Task: estimate the r2SCAN ΔSCF on r2SCAN+rVV10 geometries result for a surface Ru atom (bonded to 4 H and 9 Ru, and to Si of the adsorbate; 0.3 Å above the adsorbate-free surface's top heavy atom; one of 2 alike) beside intact adsorbed SiH3(NMe2) on H_fcc/Ru(0001) at θ_H = 1 (coverage = 0.99/nm2) (remark: its lab check passed, but had no case like this).
Answer: Ru 3d5/2 binding energy (referenced to the Fermi level, calibrated to one measured line) 279.98 eV, binding energy offset of the ruthenium 3d5/2 photoemission peak from the substrate's own peak -0.01 eV, initial-state Ru 3d5/2 chemical shift referenced to the substrate signal -0.15 eV and final-state contribution to the Ru 3d5/2 core-level shift relative to the substrate peak 0.14 eV